DFT results

HSE12s gives Mg₅Se₄Te(100) (space group I4̄m2, tetragonal) (6.4 Å film) a theoretical band gap of 2.9 eV.
GAM gives an In atom occupying a Ga lattice site in Fe-Ga-Al compound Fe₄GaAl₅ (space group P4/mmm, tetragonal) (1 in 4) (remark: doubtful: it includes the strain energy of another functional's geometry) a substitution energy of 2.1 eV.
rev-vdW-DF2 predicts that a two-dimensional structure of WMo₂Se₃Te₃ (space group Cm, monoclinic) (2 layers) (remark: doubtful) has an electron affinity of 3.8 eV.
HSE06 hybrid DFT predicts that neutral antisite Nb on the Ta sublattice (site 1 of 2) in tantalum niobium vanadium oxide Ta₂NbVO₁₀ (space group Amm2, orthorhombic) (28-atom cell, from the pure elements) (remark: doubtful) has a formation energy of 0.6 eV.
PBEsol+SOC predicts that the (10-10) surface of Li3CeSb2 (space group P-3m1) (15.7 Å film) has a largest spin moment on one atom of 0.852 μB and a largest orbital moment on one atom, in size of 0.773 μB.
DFT-LDA predicts that the (100) facet of Y-Au-Al compound YAu₂Al₂ (space group I4/mmm, tetragonal) (6.1 Å film) has a density of states within about 0.2 eV of the Fermi level of 0.707 states/eV per atom.
r2SCAN meta-GGA gives the titanium manganese telluride TiMnTe₈ (space group P422, tetragonal) (remark: doubtful) a volume of 31 Å³ per atom.
DFT (PBEsol) gives the (010) surface of Zr4Co (space group Ibam) (12.6 Å film) a surface energy of 1.6 J/m².
optPBE-vdW predicts that In3GaN4 (space group R-3m) has a theoretical smallest direct gap of 0.381 eV.
r2SCAN meta-GGA gives a Se atom occupying a Si lattice site in 1T-silicon ditelluride (25% Se) a density of states within about 0.4 eV of the Fermi level of 0.341 states/eV per atom.
HSE06 hybrid DFT predicts that the (11-20) surface of BeZn3S2Se2 (space group R3m) (3.8 Å film) has a surface energy of 0.3 J/m².
r2SCAN meta-GGA gives Mg2RuAl (space group Cmcm) a volume of 17 Å³ per atom.
r²SCAN+D3(BJ) predicts that Te₂O₃F₂ (space group P1̄, triclinic) has a volume of 14 Å³ per atom.
HSE06 hybrid DFT gives Ta substituting for Nb (3-fold site) in LiBa5Nb4O15 (space group R-3m) (1 in 4) a density of states within about 0.4 eV of the Fermi level of 0.141 states/eV per atom.
HSE06 hybrid DFT predicts that a neutral H interstitial in BaPbOsO6 (space group P312) (27-atom cell, from the pure elements) (remark: doubtful: it includes the strain energy of another functional's geometry) has a formation energy of -1.3 eV.
r²SCAN+rVV10 gives a two-dimensional structure of indium aluminum sulfide InAlS₃ (space group Cmc2₁, orthorhombic) (1 layer) a formation energy of -1.0 eV per atom.